* zircon-type LuVO4 (I41/amd): HSE high-frequency relative permittivity 3.83, lowest optical phonon frequency at Γ 105 cm-1, highest phonon frequency at Γ with the non-analytical term correction 995 cm-1
* columbite-type NiV2O6 (Pbcn): r2SCAN+U calculated Kane parameter E_p for the transition across the lowest direct bandgap 0.04 eV, calculated offset of the absorption edge above E_g 0.19 eV, Δn at 589 nm 0.437, index of refraction at 589 nm 3.36
* Ba2LaRuO6 (C2/m): r²SCAN E_form -2.67 eV per atom
* ScC (Pnma): Meep, on r2SCAN image contrast of the mask's dense lines 97.0 %, two-pitch best-focus delta of the mask 5.6 nm
* TlDyCl4 (C2/c): r2SCAN+rVV10 volume 32.1 A^3/atom
* Ta8Co (I4/mmm): r2SCAN+rVV10 ω_p,a 4.27 eV, b-axis plasma frequency 4.27 eV, plasma frequency ω_p along c 6.20 eV, intraband plasma frequency maximised over crystal directions 6.20 eV
* orthorhombic BiCrO3: Meep, on r2SCAN+U with the gap of HSE06 wire-grid extinction ratio (ER) at λ = 193 nm 31.9 dB, wire-grid transmittance T at λ = 193 nm 23 %
* perovskite BaSnO3: Meep, on r2SCAN with the gap of HSE06 wire-grid extinction ratio (ER) at λ = 248 nm 3.4 dB, wire-grid transmittance T at λ = 248 nm 86 %
* CdAlBiTe (R3m): r²SCAN ion-clamped dielectric constant (r²SCAN) 11.45
* HgIn2Te2 (P21/m): r2SCAN+rVV10 E_form -0.27 eV per atom
* Y2Cu2Se(01-15) slab (R-3m): r2SCAN+D4 work function φ 3.38 eV
* cubic perovskite SrFeO3 (Pm-3m): Meep, on r2SCAN wire-grid extinction ratio (ER) at λ = 365 nm 10.8 dB, wire-grid transmittance T at λ = 365 nm 54 %